Relaxed structures from a DFT study of interstitial C near the interface of SiO2 on the polar faces of 4H-SiC (model 3)

They can include metastable forms and reference structures, such as a clean host or a free molecule. Learned potentials proposed many of the starting structures, and made any amorphous part.

A periodic cell (C92H8O62Si119, charge -1, net moment 1 μB), relaxed in HSE06:
281
Lattice="11.0972 0 0 -0.4268 11.089 0 -0.2774 0.1456 26.3739" pbc="T T T"
C 4.107 4.492 0.595
C 3.262 7.481 0.574
C 0.027 0.052 0.738
C 8.021 0.787 0.661
C 5.018 1.523 0.689
C 1.945 2.18 0.733
C 10.117 3.011 0.717
C 7.12 3.76 0.667
C 1.142 5.219 0.731
C 6.3 6.706 0.748
C 5.497 9.643 0.667
C 9.284 5.965 0.777
C 0.322 8.171 0.777
C 8.5 8.977 0.801
C 2.401 10.41 0.82
Si 3.702 2.748 1.227
Si 9.76 1.264 1.267
Si 6.725 2.025 1.302
Si 0.715 3.495 1.325
Si 8.835 4.24 1.311
Si 5.835 4.979 1.295
Si 2.853 5.737 1.256
Si 8.017 7.201 1.336
Si 5 7.937 1.29
Si 4.176 10.883 1.273
Si -0.117 6.453 1.355
Si 2.018 8.656 1.36
Si 10.217 9.443 1.396
Si 7.164 10.18 1.355
Si 1.615 0.543 1.611
C 3.713 2.758 3.148
C 9.718 1.275 3.183
C 6.716 2.02 3.186
C 0.736 3.495 3.211
C 8.842 4.234 3.2
C 5.848 4.976 3.18
C 2.875 5.726 3.16
C -0.109 6.456 3.233
C 8.006 7.212 3.214
C 5 7.938 3.18
C 2.03 8.663 3.24
C 7.156 10.161 3.22
C 4.159 10.886 3.181
C 10.165 9.424 3.267
C 1.604 0.543 3.396
Si 6.293 0.296 3.834
Si 8.428 2.507 3.827
Si 5.426 3.253 3.811
Si 2.448 3.995 3.812
Si 10.554 4.731 3.844
Si 7.565 5.472 3.827
Si 4.575 6.212 3.817
Si 6.716 8.431 3.831
Si 3.734 9.166 3.843
Si 3.335 1.046 3.872
Si 0.299 1.792 3.892
Si 1.601 6.94 3.852
Si 9.715 7.693 3.863
Si 0.758 9.884 3.927
Si 8.867 10.653 3.856
C 6.296 0.294 5.72
C 8.426 2.51 5.72
C 5.433 3.254 5.707
C 2.453 3.99 5.707
C 10.562 4.731 5.73
C 7.569 5.473 5.719
C 4.581 6.213 5.706
C 1.604 6.945 5.735
C 9.711 7.692 5.745
C 6.72 8.428 5.716
C 3.736 9.172 5.728
C 8.856 10.651 5.739
C 3.323 1.042 5.752
C 0.308 1.788 5.763
C 0.752 9.9 5.79
Si 6.715 2.021 6.344
Si 8.854 4.24 6.347
Si 5.857 4.982 6.343
Si 2.879 5.709 6.348
Si 5.016 7.936 6.343
Si 1.599 0.554 6.38
Si 9.703 1.284 6.372
Si 3.733 2.769 6.362
Si 0.75 3.51 6.374
Si -0.104 6.454 6.36
Si 8.001 7.199 6.357
Si 2.035 8.666 6.381
Si 10.129 9.418 6.382
Si 7.149 10.148 6.359
Si 4.17 10.892 6.362
C 9.709 1.28 8.243
C 6.713 2.018 8.223
C 3.727 2.765 8.24
C 8.863 4.244 8.223
C 5.856 4.984 8.226
C 2.877 5.704 8.22
C -0.1 6.459 8.231
C 8.008 7.201 8.236
C 5.022 7.935 8.213
C 7.149 10.139 8.243
C 4.168 10.892 8.231
C 1.592 0.56 8.259
C 0.756 3.512 8.259
C 2.032 8.671 8.257
C 10.126 9.428 8.253
Si 7.149 3.752 8.835
Si 3.329 7.413 8.847
Si 10.985 0.054 8.911
Si 8.001 0.781 8.855
Si 4.996 1.53 8.872
Si 2.032 2.279 8.917
Si 10.141 3.004 8.867
Si 4.144 4.483 8.886
Si 1.178 5.242 8.899
Si 9.295 5.975 8.868
Si 6.3 6.714 8.865
Si 0.295 8.186 8.867
Si 8.439 8.916 8.91
Si 5.436 9.653 8.875
Si 2.458 10.423 8.86
C 7.997 0.769 10.723
C 10.146 2.997 10.74
C 7.154 3.756 10.698
C 9.317 5.982 10.744
C 6.304 6.724 10.745
C 3.338 7.398 10.7
C 0.286 8.203 10.73
C 2.457 10.439 10.723
C 10.979 0.065 10.819
C 4.985 1.524 10.756
C 2.034 2.281 10.826
C 4.132 4.484 10.776
C 1.175 5.252 10.796
C 8.455 8.909 10.82
C 5.434 9.648 10.763
Si 2.044 8.675 11.186
Si 6.712 2.017 11.28
Si 8.881 4.253 11.306
Si 5.857 4.991 11.306
Si 1.6 0.537 11.439
Si 9.666 1.296 11.411
Si 0.738 3.528 11.408
Si 8.021 7.157 11.418
Si 4.991 7.927 11.406
Si 7.149 10.135 11.38
Si 4.154 10.871 11.404
Si 3.751 2.774 11.475
Si 2.864 5.728 11.483
Si -0.079 6.501 11.453
Si 10.169 9.434 11.498
C 2.03 8.335 12.865
C 6.709 1.993 13.09
C 8.91 4.258 13.132
C 5.843 4.996 13.123
C 1.593 0.577 13.329
C 9.612 1.313 13.327
C 0.706 3.539 13.286
C 8.02 7.107 13.328
C 4.985 7.904 13.313
C 7.139 10.109 13.255
C 4.179 10.872 13.3
C 2.874 5.653 13.443
C -0.093 6.498 13.363
C 3.786 2.766 13.462
C 10.171 9.467 13.471
Si 6.322 0.328 13.78
Si 0.242 1.815 13.82
Si 8.28 2.659 13.84
Si 6.741 8.343 13.834
Si 3.338 1.007 13.933
Si 5.639 3.303 13.879
Si 10.516 4.795 13.896
Si 7.531 5.271 13.857
Si 4.609 6.145 13.883
Si 2.389 3.925 14.047
Si 9.711 7.687 13.997
Si 8.791 10.668 13.96
Si 1.637 6.985 14.068
C 2.093 8.844 14.234
Si 3.885 9.209 14.183
Si 0.746 10.072 14.287
C 7.162 3.734 15.087
O 6.487 0.529 15.402
O 0.098 1.893 15.431
O 10.28 4.918 15.543
O 4.826 5.964 15.504
H 9.676 7.661 15.478
O 6.846 8.216 15.459
O 3.353 0.815 15.559
O 8.525 10.73 15.6
O 2.021 3.671 15.682
O 1.607 6.694 15.744
O 4.473 9.225 15.741
O 0.723 10.503 15.907
H 7.169 3.73 16.171
Si 7.195 11.123 16.44
Si 0.965 2.701 16.513
Si 5.774 8.715 16.557
Si 2.304 0.277 16.666
Si 10.528 4.898 17.14
Si 4.775 6.057 17.101
Si 1.848 6.609 17.313
O 6.545 9.918 17.323
O 7.937 1.25 17.442
O 1.725 1.604 17.406
O -0.149 3.376 17.475
O 5.427 7.483 17.544
O 3.279 5.96 17.651
O 5.546 4.809 17.769
O 0.675 5.656 17.821
O 2.652 10.595 17.842
O 9.319 5.583 17.986
O 1.743 7.854 18.366
Si 7.632 1.667 18.945
O 7.063 3.173 19.053
Si 5.736 4.084 19.191
Si 9.601 6.303 19.431
Si 2.561 10.539 19.444
O 10.472 7.681 19.465
O 4.478 3.154 19.614
O 6.557 0.675 19.665
Si 0.894 8.214 19.702
O 9.024 1.58 19.769
O 3.83 9.623 19.896
O 1.157 9.816 19.872
O 8.143 6.705 19.981
O 3.056 0.931 20.116
O 5.963 5.218 20.32
O 10.341 5.186 20.36
O 5.853 7.865 20.524
Si 3.859 2.182 20.76
Si 6.754 6.55 20.766
Si 4.764 8.946 21.025
O 1.361 7.593 21.144
Si 6.296 0.603 21.271
Si 9.074 1.665 21.372
O 5.056 1.556 21.655
O 5.58 10.168 21.727
O 2.951 3.063 21.758
O 9.454 3.152 21.82
Si 10.349 4.487 21.806
O 10.133 0.627 22
O 7.622 1.222 21.962
O 3.791 8.166 22.041
O 2.824 5.711 22.092
O 7.112 6.361 22.34
Si 2.467 7.282 22.281
O 0.711 4.168 22.39
Si 2.307 4.269 22.606
O 9.635 5.508 22.814
O 8.749 9.62 23.26
Si 8.239 5.978 23.418
Si 9.496 11.045 23.444
O 2.018 7.592 23.847
O -0.135 11.025 24.117
O 2.689 4.199 24.195
O 8.649 7.265 24.283
Si 8.055 8.729 24.416
O 9.013 0.813 24.456
O 7.721 4.92 24.492
O 6.45 8.626 24.517
O 5.253 4.102 24.609
O 7.142 2.429 24.657
O 3.96 9.102 24.682
O 5.946 11.104 24.668
O 4.075 6.396 24.755
Si 3.166 7.723 25.04
Si 3.901 4.815 25.103
Si 7.582 0.989 25.185
Si 6.735 3.868 25.192
Si 5.379 9.673 25.19
Si 0.814 0.394 25.563
O 1.354 1.965 25.706
O 8.54 9.407 25.79
O 1.737 10.556 25.786
H 4.749 1.652 25.965
H 9.872 3.18 25.994
H 0.813 5.358 26.007
H 6.041 6.85 26.028
H 9.037 6.127 26.063
H 0.042 8.328 26.055

A periodic cell (C92H8O62Si119, charge -2), relaxed in HSE06:
281
Lattice="11.0972 0 0 -0.4268 11.089 0 -0.2774 0.1456 26.3739" pbc="T T T"
C 4.105 4.49 0.596
C 3.262 7.478 0.57
C 0.026 0.049 0.738
C 8.021 0.785 0.66
C 5.016 1.52 0.689
C 1.944 2.177 0.733
C 10.116 3.009 0.716
C 7.118 3.758 0.666
C 1.141 5.216 0.73
C 6.3 6.703 0.748
C 5.497 9.641 0.666
C 9.283 5.962 0.776
C 0.321 8.168 0.777
C 8.501 8.974 0.8
C 2.401 10.407 0.819
Si 3.701 2.745 1.231
Si 9.76 1.261 1.27
Si 6.723 2.022 1.305
Si 0.714 3.493 1.328
Si 8.834 4.238 1.313
Si 5.833 4.976 1.298
Si 2.851 5.735 1.258
Si 8.017 7.198 1.338
Si 5 7.935 1.291
Si 4.175 10.88 1.276
Si -0.118 6.451 1.358
Si 2.018 8.653 1.361
Si 10.217 9.44 1.4
Si 7.165 10.178 1.357
Si 1.615 0.54 1.612
C 3.711 2.754 3.148
C 9.717 1.272 3.183
C 6.715 2.016 3.185
C 0.735 3.493 3.21
C 8.841 4.231 3.199
C 5.847 4.973 3.179
C 2.874 5.724 3.159
C -0.11 6.453 3.232
C 8.005 7.209 3.213
C 4.999 7.935 3.179
C 2.029 8.66 3.239
C 7.155 10.158 3.22
C 4.158 10.882 3.18
C 10.165 9.421 3.267
C 1.603 0.539 3.395
Si 6.291 0.292 3.838
Si 8.427 2.504 3.83
Si 5.424 3.25 3.814
Si 2.447 3.992 3.816
Si 10.553 4.729 3.849
Si 7.564 5.469 3.83
Si 4.573 6.209 3.821
Si 6.715 8.427 3.836
Si 3.733 9.163 3.848
Si 3.334 1.042 3.877
Si 0.298 1.789 3.896
Si 1.6 6.938 3.856
Si 9.714 7.69 3.868
Si 0.757 9.88 3.932
Si 8.866 10.649 3.862
C 6.294 0.289 5.72
C 8.425 2.507 5.718
C 5.432 3.249 5.705
C 2.452 3.987 5.706
C 10.561 4.729 5.73
C 7.568 5.47 5.716
C 4.58 6.209 5.704
C 1.604 6.942 5.734
C 9.71 7.689 5.746
C 6.718 8.424 5.715
C 3.734 9.167 5.728
C 8.855 10.646 5.74
C 3.321 1.038 5.751
C 0.306 1.784 5.762
C 0.75 9.896 5.791
Si 6.713 2.016 6.348
Si 5.857 4.978 6.347
Si 1.597 0.55 6.388
Si 9.701 1.28 6.377
Si 3.731 2.765 6.366
Si 0.749 3.507 6.378
Si 8.854 4.237 6.351
Si 2.879 5.706 6.354
Si -0.104 6.454 6.369
Si 8 7.196 6.362
Si 5.014 7.932 6.351
Si 2.034 8.663 6.391
Si 10.129 9.414 6.392
Si 7.146 10.143 6.366
Si 4.167 10.887 6.371
C 9.705 1.277 8.242
C 6.71 2.012 8.22
C 3.725 2.76 8.237
C 8.863 4.242 8.22
C 5.856 4.978 8.223
C 2.879 5.702 8.218
C -0.098 6.461 8.235
C 8.008 7.198 8.234
C 5.019 7.928 8.215
C 7.144 10.134 8.244
C 4.162 10.885 8.234
C 1.588 0.557 8.259
C 0.756 3.509 8.256
C 2.031 8.667 8.257
C 10.126 9.424 8.259
Si 7.149 3.746 8.838
Si 10.982 0.053 8.918
Si 7.997 0.775 8.861
Si 4.992 1.523 8.878
Si 2.031 2.274 8.922
Si 10.141 3.002 8.869
Si 4.144 4.478 8.89
Si 1.18 5.24 8.901
Si 9.296 5.974 8.871
Si 6.301 6.709 8.871
Si 3.323 7.412 8.867
Si 0.303 8.19 8.893
Si 8.435 8.912 8.917
Si 5.429 9.645 8.887
Si 2.449 10.414 8.878
C 7.992 0.761 10.723
C 10.147 2.995 10.736
C 7.16 3.745 10.695
C 9.322 5.98 10.74
C 6.31 6.714 10.74
C 3.326 7.395 10.709
C 2.435 10.435 10.73
C 10.969 0.068 10.816
C 4.981 1.515 10.752
C 2.032 2.28 10.824
C 4.137 4.475 10.771
C 1.179 5.251 10.787
C 0.29 8.214 10.754
C 8.446 8.906 10.819
C 5.42 9.637 10.768
Si 6.705 2.007 11.284
Si 8.885 4.253 11.307
Si 5.864 4.982 11.303
Si 2.044 8.673 11.292
Si 9.66 1.295 11.413
Si 0.742 3.532 11.405
Si -0.07 6.507 11.445
Si 8.025 7.152 11.424
Si 4.986 7.909 11.429
Si 7.133 10.126 11.388
Si 4.13 10.858 11.414
Si 1.588 0.537 11.451
Si 3.752 2.765 11.48
Si 2.873 5.725 11.486
Si 10.156 9.441 11.504
C 2.333 8.429 12.958
C 6.706 1.973 13.09
C 8.93 4.263 13.13
C 5.865 4.97 13.115
C 1.559 0.602 13.336
C 9.604 1.321 13.326
C 0.713 3.556 13.276
C -0.035 6.538 13.341
C 8.06 7.099 13.331
C 5.064 7.851 13.312
C 7.116 10.104 13.257
C 4.143 10.852 13.294
C 2.893 5.636 13.427
C 3.787 2.748 13.459
C 10.126 9.493 13.457
Si 6.276 0.302 13.78
Si 0.229 1.844 13.82
Si 8.281 2.658 13.831
Si 6.766 8.32 13.843
Si 3.319 0.985 13.934
Si 5.644 3.286 13.873
Si 10.547 4.831 13.874
Si 7.547 5.267 13.852
Si 4.633 6.124 13.869
Si 2.405 3.93 14.034
Si 1.712 7.057 14.044
Si 9.748 7.705 13.984
Si 3.763 9.105 14.04
Si 8.755 10.679 13.951
Si 0.661 10.118 14.323
C 1.947 8.915 14.37
C 7.172 3.726 15.08
O 6.443 0.54 15.398
O 0.065 1.968 15.43
O 10.29 4.965 15.522
O 4.825 5.906 15.498
H 9.73 7.676 15.466
O 6.886 8.2 15.469
O 3.314 0.843 15.565
O 4.464 9.154 15.638
O 8.487 10.743 15.592
O 2.034 3.689 15.673
O 1.757 6.661 15.718
O 0.607 10.611 15.939
H 7.187 3.715 16.163
Si 7.146 11.112 16.425
Si 0.968 2.742 16.506
Si 5.735 8.698 16.495
Si 2.257 0.309 16.661
Si 10.535 4.951 17.113
Si 4.78 6.037 17.089
Si 1.901 6.625 17.293
O 6.482 9.91 17.295
O 7.898 1.237 17.436
O 1.714 1.65 17.416
O -0.127 3.442 17.479
O 5.418 7.47 17.514
O 3.299 5.929 17.695
O 5.571 4.8 17.769
O 0.659 5.748 17.784
O 2.615 10.617 17.832
O 9.318 5.606 17.979
O 1.794 7.868 18.365
Si 7.621 1.653 18.938
O 7.076 3.165 19.079
Si 5.753 4.088 19.192
Si 9.617 6.327 19.415
Si 2.561 10.553 19.429
O 10.494 7.701 19.452
O 4.492 3.168 19.633
O 6.542 0.674 19.67
Si 0.922 8.218 19.684
O 9.019 1.541 19.754
O 3.837 9.644 19.885
O 1.17 9.819 19.884
O 8.166 6.732 19.988
O 3.063 0.94 20.117
O 5.989 5.228 20.316
O 10.353 5.212 20.354
O 5.863 7.88 20.507
Si 3.866 2.187 20.764
Si 6.767 6.569 20.752
Si 4.768 8.957 21.007
O 1.373 7.588 21.134
Si 6.294 0.607 21.275
Si 9.078 1.654 21.352
O 5.057 1.56 21.67
O 5.58 10.171 21.731
O 2.949 3.061 21.764
O 9.472 3.145 21.776
Si 10.35 4.491 21.786
O 10.135 0.625 21.997
O 7.627 1.225 21.959
O 3.801 8.168 22.024
O 2.838 5.71 22.091
O 7.11 6.387 22.333
Si 2.479 7.283 22.267
O 0.711 4.183 22.385
Si 2.307 4.273 22.602
O 9.615 5.481 22.811
O 8.753 9.619 23.259
Si 8.228 5.981 23.409
Si 9.498 11.045 23.441
O 2.031 7.591 23.837
O -0.134 11.026 24.116
O 2.679 4.204 24.196
O 8.661 7.263 24.275
Si 8.062 8.726 24.415
O 9.015 0.809 24.456
O 7.688 4.938 24.489
O 6.457 8.626 24.519
O 5.239 4.078 24.613
O 7.156 2.434 24.655
O 3.968 9.096 24.678
O 5.948 11.105 24.667
O 4.081 6.389 24.755
Si 3.172 7.718 25.036
Si 3.895 4.809 25.105
Si 7.584 0.99 25.186
Si 6.728 3.867 25.193
Si 5.384 9.672 25.191
Si 0.813 0.392 25.565
O 1.354 1.963 25.706
O 8.546 9.402 25.789
O 1.737 10.554 25.785
H 4.747 1.649 25.965
H 9.871 3.176 25.993
H 0.811 5.355 26.007
H 6.042 6.847 26.028
H 9.035 6.125 26.061
H 0.041 8.326 26.055

A periodic cell (C92H8O62Si119, charge +1, net moment 1 μB), relaxed in HSE06:
281
Lattice="11.0972 0 0 -0.4268 11.089 0 -0.2774 0.1456 26.3739" pbc="T T T"
C 4.111 4.487 0.605
C 3.261 7.476 0.583
C 0.028 0.045 0.746
C 8.022 0.779 0.668
C 5.018 1.516 0.697
C 1.947 2.172 0.741
C 10.118 3.002 0.725
C 7.122 3.755 0.67
C 1.143 5.21 0.741
C 5.496 9.636 0.676
C 9.284 5.957 0.785
C 6.3 6.7 0.757
C 0.322 8.163 0.787
C 8.5 8.971 0.808
C 2.401 10.402 0.829
Si 3.703 2.741 1.229
Si 9.761 1.254 1.268
Si 6.726 2.018 1.302
Si 0.716 3.486 1.329
Si 8.836 4.232 1.312
Si 5.837 4.971 1.297
Si 2.854 5.731 1.258
Si 8.017 7.194 1.338
Si 4.999 7.931 1.293
Si 4.176 10.875 1.276
Si -0.117 6.445 1.358
Si 2.018 8.649 1.365
Si 10.218 9.436 1.399
Si 7.164 10.173 1.359
Si 1.615 0.535 1.616
C 9.719 1.264 3.193
C 6.716 2.009 3.193
C 3.713 2.747 3.158
C 0.737 3.484 3.221
C 8.842 4.223 3.207
C 5.849 4.967 3.188
C 2.875 5.717 3.171
C -0.109 6.446 3.243
C 8.005 7.204 3.223
C 4.999 7.929 3.191
C 7.155 10.151 3.232
C 4.158 10.876 3.192
C 2.03 8.654 3.253
C 10.166 9.414 3.277
C 1.605 0.531 3.407
Si 6.291 0.285 3.836
Si 8.428 2.496 3.824
Si 5.427 3.243 3.808
Si 2.449 3.986 3.812
Si 10.554 4.72 3.842
Si 7.566 5.463 3.824
Si 4.575 6.203 3.816
Si 6.714 8.421 3.833
Si 3.733 9.157 3.847
Si 3.335 1.035 3.874
Si 0.3 1.779 3.893
Si 1.601 6.931 3.854
Si 9.714 7.683 3.862
Si 0.758 9.873 3.93
Si 8.867 10.641 3.857
C 6.292 0.279 5.734
C 8.426 2.496 5.726
C 5.434 3.242 5.713
C 2.454 3.98 5.718
C 10.562 4.718 5.737
C 7.57 5.462 5.724
C 4.581 6.202 5.715
C 1.604 6.934 5.748
C 6.716 8.416 5.728
C 3.732 9.159 5.745
C 3.322 1.029 5.764
C 0.31 1.77 5.776
C 9.709 7.681 5.755
C 0.752 9.886 5.806
C 8.855 10.636 5.75
Si 6.714 2.006 6.338
Si 8.854 4.226 6.337
Si 5.859 4.971 6.333
Si 2.881 5.7 6.345
Si 5.012 7.923 6.346
Si 1.602 0.538 6.385
Si 9.702 1.269 6.367
Si 3.734 2.756 6.354
Si 0.75 3.496 6.364
Si -0.106 6.443 6.353
Si 7.998 7.187 6.35
Si 2.034 8.654 6.385
Si 10.129 9.405 6.382
Si 7.147 10.135 6.357
Si 4.164 10.878 6.368
C 9.708 1.263 8.249
C 6.711 2 8.228
C 3.729 2.75 8.243
C 8.861 4.228 8.223
C 5.858 4.973 8.227
C 2.88 5.696 8.235
C -0.103 6.446 8.239
C 8.005 7.19 8.242
C 5.014 7.922 8.236
C 1.598 0.538 8.287
C 0.757 3.493 8.259
C 2.028 8.654 8.286
C 10.127 9.413 8.271
C 7.147 10.126 8.255
C 4.157 10.873 8.259
Si 7.146 3.736 8.819
Si 9.287 5.959 8.849
Si 8.001 0.768 8.853
Si 4.997 1.515 8.866
Si 2.035 2.265 8.906
Si 10.14 2.987 8.852
Si 4.151 4.465 8.865
Si 1.175 5.221 8.874
Si 6.301 6.701 8.858
Si 3.323 7.404 8.859
Si 0.292 8.169 8.868
Si 8.436 8.904 8.906
Si 5.437 9.641 8.877
Si 2.453 10.394 8.891
Si 10.556 11.132 8.911
C 7.998 0.759 10.732
C 10.144 2.981 10.734
C 7.147 3.739 10.686
C 9.303 5.962 10.735
C 4.983 1.505 10.761
C 2.04 2.268 10.825
C 4.147 4.461 10.763
C 1.174 5.229 10.779
C 6.305 6.715 10.75
C 3.322 7.388 10.757
C 0.276 8.174 10.764
C 8.456 8.899 10.832
C 5.438 9.638 10.777
C 2.443 10.383 10.81
C 10.551 11.144 10.834
Si 2.005 8.618 11.218
Si 6.713 2.006 11.274
Si 8.867 4.229 11.276
Si 5.868 4.978 11.291
Si 1.588 0.545 11.444
Si 9.664 1.29 11.413
Si 0.733 3.507 11.382
Si 2.878 5.672 11.423
Si -0.105 6.452 11.404
Si 8.023 7.149 11.413
Si 5.009 7.923 11.405
Si 7.154 10.13 11.383
Si 4.168 10.864 11.409
Si 3.758 2.756 11.46
Si 10.158 9.433 11.497
C 2.003 8.393 13.03
C 6.715 2.005 13.09
C 8.892 4.252 13.096
C 5.853 5.001 13.11
C 1.586 0.657 13.341
C 9.614 1.323 13.346
C 0.705 3.555 13.264
C -0.082 6.475 13.339
C 8.049 7.105 13.333
C 5.014 7.912 13.323
C 7.15 10.113 13.266
C 4.21 10.908 13.317
C 2.897 5.623 13.391
C 3.802 2.775 13.454
C 10.183 9.482 13.496
Si 6.362 0.356 13.798
Si 0.22 1.872 13.841
Si 8.278 2.668 13.846
Si 3.355 1.04 13.95
Si 5.652 3.315 13.882
Si 10.48 4.759 13.855
Si 7.54 5.269 13.857
Si 4.641 6.146 13.872
Si 6.785 8.344 13.851
Si 2.398 3.903 14.01
Si 1.631 6.807 13.982
Si 9.73 7.692 14.007
C 2.211 9.217 14.047
Si 8.785 10.686 13.983
Si 4.07 9.269 14.217
Si 0.655 10.244 14.3
C 7.169 3.745 15.087
O 6.507 0.523 15.42
O 0.107 1.986 15.456
O 10.15 4.868 15.475
O 4.855 5.959 15.478
H 9.729 7.637 15.485
O 6.872 8.213 15.474
O 3.359 0.804 15.564
O 2.053 3.745 15.646
O 1.833 7.268 15.562
O 8.54 10.735 15.618
O 4.502 9.213 15.788
O 0.723 10.529 15.925
H 7.174 3.743 16.172
Si 1.011 2.794 16.52
Si 7.216 11.134 16.476
Si 5.825 8.698 16.603
Si 2.312 0.321 16.701
Si 10.481 4.993 17.055
Si 4.75 6.053 17.079
Si 1.869 6.871 17.163
O 0.579 5.992 17.329
O 6.579 9.912 17.348
O 1.753 1.674 17.392
O 7.948 1.266 17.459
O -0.008 3.565 17.498
O 3.201 6.046 17.476
O 5.441 7.453 17.546
O 5.431 4.782 17.767
O 2.633 10.625 17.867
O 9.322 5.6 17.997
O 1.764 7.959 18.346
Si 7.625 1.698 18.965
O 7.044 3.203 19.012
Si 5.709 4.092 19.203
O 10.506 7.676 19.439
Si 9.607 6.315 19.454
Si 2.56 10.562 19.485
O 6.547 0.71 19.674
O 4.466 3.166 19.651
Si 0.906 8.246 19.715
O 9.02 1.619 19.776
O 3.83 9.64 19.904
O 1.149 9.847 19.898
O 8.158 6.721 20.005
O 3.048 0.954 20.133
O 10.384 5.189 20.333
O 5.964 5.254 20.286
O 5.864 7.891 20.505
Si 3.851 2.195 20.803
Si 6.753 6.573 20.776
Si 4.775 8.964 21.035
O 1.401 7.592 21.12
Si 6.299 0.625 21.289
Si 9.082 1.684 21.385
O 5.051 1.561 21.683
O 5.593 10.184 21.727
O 2.933 3.067 21.788
O 9.473 3.17 21.82
Si 10.358 4.509 21.801
O 10.126 0.629 22.002
O 7.622 1.256 21.965
O 3.809 8.173 22.043
O 2.844 5.714 22.096
O 7.082 6.37 22.348
Si 2.488 7.284 22.285
O 0.71 4.21 22.411
Si 2.306 4.285 22.631
O 9.612 5.553 22.756
O 8.749 9.616 23.266
Si 8.226 5.984 23.413
Si 9.496 11.042 23.448
O 2.024 7.595 23.842
O -0.134 11.023 24.119
O 2.685 4.211 24.217
O 8.638 7.258 24.294
Si 8.053 8.727 24.424
O 9.013 0.81 24.46
O 7.74 4.899 24.477
O 6.448 8.623 24.525
O 5.258 4.113 24.613
O 7.134 2.42 24.665
O 3.955 9.105 24.691
O 5.944 11.1 24.674
O 4.077 6.402 24.767
Si 3.165 7.725 25.045
Si 3.907 4.821 25.113
Si 7.581 0.983 25.189
Si 6.741 3.866 25.19
Si 5.377 9.67 25.195
Si 0.816 0.387 25.566
O 1.358 1.957 25.716
O 8.541 9.403 25.799
O 1.735 10.545 25.797
H 4.748 1.642 25.973
H 9.875 3.17 26.001
H 0.814 5.347 26.017
H 6.04 6.847 26.037
H 9.037 6.121 26.07
H 0.044 8.321 26.064
